MgGa2I4 [C2/m], start: r²SCAN by GW (G0W0@r2SCAN) => computed band gap E_g 3.3 eV
ZrAs2 [P4/nmm] by r2SCAN with the coupling to phonons => γ (r2SCAN) 3.31 mJ/(mol K²)
PtTiO4 [Cmmm], start: HSE06 by G0W0@HSE06 => smallest direct quasiparticle gap from G0W0 on top of HSE06 1.72 eV, minimum direct gap minus fundamental gap (G0W0 on HSE06) 0.00 eV
Zr4H15 [I-43d] by r²SCAN => theoretical density 4.80 g/cm³, formation energy ΔE_cp relative to the most competing phases 1 meV atom⁻¹, atomization energy per atom 3.44 eV atom⁻¹, total DOS at the Fermi energy 0.22 per eV per atom
CsCuBr2 [I-4m2] by r2SCAN+rVV10 => theoretical density 4.99 g/cm³, formation energy ΔE_cp relative to the most competing phases 36 meV atom⁻¹, atomization energy per atom 3.15 eV atom⁻¹
WTi4Sb [Cmmm] by r²SCAN => magnetic moment 0.0 μB per atom
Mo3WNa4O14 [P21] by r2SCAN+rVV10 => ΔE_f -2.2 eV atom⁻¹
Ta3SbS4Cl2 [C2/m] by optB86b-vdW => theoretical density 6.95 g/cm³, formation energy ΔE_cp relative to the most competing phases 42 meV atom⁻¹, total DOS at the Fermi energy 0.03 per eV per atom
TiCuGa [P63/mmc] by r2SCAN+rVV10 => maximum atomic magnetic moment μ_max 0.52 μ_B, net magnetization 0.00 T, Fermi-level spin polarization magnitude 0.0 %, FM stabilisation energy against the most favourable competing order -6 meV per magnetic atom
B2TeSe4 [I4/m] by r2SCAN+rVV10 (remark: without LO-TO splitting) => highest phonon wavenumber at q = 0 (without LO–TO splitting) 713 1/cm
Hf2LiCsS5 [C2/m] by r2SCAN+rVV10 (remark: without LO-TO splitting) => highest phonon wavenumber at q = 0 (without LO–TO splitting) 366 1/cm
Nb3Ti [Cmcm] by r²SCAN => cell volume per atom 18 Å^3/atom
Ba3As2O8 [R-3m] by r²SCAN => theoretical density 5.57 g/cm³, formation energy ΔE_cp relative to the most competing phases -171 meV atom⁻¹, atomization energy per atom 5.18 eV atom⁻¹ [experiment: density = 5.6 g/cm³ (trigonal)]
Fe2ThC2 [I4/mmm] by r²SCAN (remark: the magnetic order is undecided) => maximum atomic magnetic moment μ_max 0.26 μ_B, net magnetization 0.00 T, Fermi-level spin polarization magnitude 0.0 %, FM stabilisation energy against the most favourable competing order -0.4 meV per magnetic atom
MgPbAgF5 [Pbcn] by r²SCAN => theoretical density 6.75 g/cm³, formation energy ΔE_cp relative to the most competing phases 5 meV atom⁻¹, atomization energy per atom 4.16 eV atom⁻¹
Pd6Y2B [P4/mmm], compare: structure by RPBE => V_RPBE 17.10 Å^3/atom, E_form (GGA-RPBE) -0.776 eV atom⁻¹